crystal & space group & system & functional & low-frequency dielectric constant used as input to AMSET & effective polar-mode energy E_po [meV] \\
\hline
MgTeO4 & P2/c & temperature: 900, bands: hse06, carriers: holes, doping: 19 & phonons at Γ and the response to a field (r²SCAN+rVV10) & 9.6 & 73 \\
ordered SrSe0.25S0.75 & C2/m, No. 12 & - & phonons at Γ and the response to a field (r²SCAN+rVV10) & 10.2 & 33 \\
AgGaTe2 & I-42d & temperature: 300, bands: hse06, carriers: electrons, doping: 19 & phonons at Γ and the response to a field (r²SCAN+rVV10) & 12.0 & 23 \\
HgIn2S4 thiospinel & - & - & phonons at Γ and the response to a field (r²SCAN+rVV10) & 17.2 & 26 \\
Li2BaSiTe4 & I-42m, No. 121 & - & phonons at Γ and the response to a field (r²SCAN) & 9.6 & 22 \\
ordered Mg0.25Cd0.75Te & Amm2, No. 38 & - & phonons at Γ and the response to a field (r²SCAN+rVV10) & 9.5 & 22 \\
Ag2HgSiTe4 & I-4, No. 82 & temperature: 600, bands: hse06, carriers: holes, doping: 19 & phonons at Γ and the response to a field (r²SCAN+rVV10) & 15.0 & 10 \\
AgCuZnSiSe4 & I-4, No. 82 & - & phonons at Γ and the response to a field (r²SCAN) & 10.6 & 27 \\
kesterite Cu2ZnSiS4 & - & - & phonons at Γ and the response to a field (r²SCAN+rVV10) & 8.9 & 41 \\
half-Heusler ZrCoSb & F-43m, No. 216 & - & phonons at Γ and the response to a field (r²SCAN) & 26.3 & 36 \\
Zn2Si2AsP3 & C2 & temperature: 600, bands: hse06, carriers: holes, doping: 19 & phonons at Γ and the response to a field (r²SCAN) & 11.6 & 46 \\
BaIn2Sb4 & Pnma, No. 62 & - & phonons at Γ and the response to a field (r²SCAN+rVV10) & 33.6 & 15 \\
Sc4C3 & I-43d, No. 220 & - & phonons at Γ and the response to a field (r²SCAN+rVV10) & 51.1 & 54 \\
Rb2MgSiTe4 & I-42m, No. 121 & - & phonons at Γ and the response to a field (r²SCAN) & 7.9 & 16 \\
chalcopyrite MgSiAs2 & I-42d & - & phonons at Γ and the response to a field (r²SCAN+rVV10) & 10.8 & 44 \\
La6MoO12 & R-3 & - & phonons at Γ and the response to a field (r²SCAN) & 31.5 & 64 \\
Ag2PdO2 & Immm, No. 71 & - & phonons at Γ and the response to a field (r²SCAN) & 22.7 & 18 \\
CuBeGaSe3 & Cm, No. 8 & - & phonons at Γ and the response to a field (r²SCAN) & 10.0 & 37 \\
SiSe & Pnma & - & phonons at Γ and the response to a field (r²SCAN+D4) & 21.3 & 36 \\
tetradymite-type Bi2Te2Se & - & temperature: 300, bands: hse06, carriers: holes, doping: 19 & phonons at Γ and the response to a field (r²SCAN+D4) & 60.2 & 18 \\
Cd4SiSe6 & Cc, No. 9 & - & phonons at Γ and the response to a field (r²SCAN+rVV10) & 11.6 & 18 \\
Zn2Ge2AsP3 & C2 & - & phonons at Γ and the response to a field (r²SCAN) & 12.8 & 42 \\
PbSnS2 & Pmc21, No. 26 & - & phonons at Γ and the response to a field (r²SCAN+rVV10) & 33.9 & 27 \\
orthorhombic ZnSnN2 & Pna21, No. 33 & - & phonons at Γ and the response to a field (r²SCAN+rVV10) & 12.4 & 74 \\
In2SiTe & I-42d & - & phonons at Γ and the response to a field (r²SCAN+rVV10) & 15.0 & 20 \\
chalcopyrite CuGaTe2 & I-42d, No. 122 & temperature: 300, bands: hse06, carriers: electrons, doping: 19 & phonons at Γ and the response to a field (r²SCAN+rVV10) & 13.3 & 25 \\
MgCdSi2As4 & I-4, No. 82 & - & phonons at Γ and the response to a field (r²SCAN) & 12.2 & 33 \\
Li2MgGeO4 & Pc, No. 7 & - & phonons at Γ and the response to a field (r²SCAN) & 6.0 & 83 \\
Mg3In2Se6 & R3, No. 146 & - & phonons at Γ and the response to a field (r²SCAN+rVV10) & 8.5 & 27 \\
Cu2S & P43212, No. 96 & temperature: 600, bands: hse06, carriers: electrons, doping: 19 & phonons at Γ and the response to a field (r²SCAN) & 14.3 & 26 \\
ZnIn2Te4 & I-4, No. 82 & - & phonons at Γ and the response to a field (r²SCAN) & 11.6 & 20 \\
Zn2SnSiAs4 & I-4 & - & phonons at Γ and the response to a field (r²SCAN) & 14.1 & 30 \\